Calculated properties

| formula | symmetry | system | theory | E_surf [J m-2] |
|---|---|---|---|---|
| ZnOHF | #62 | (101) surface | DFT-r2SCAN | 0.6 |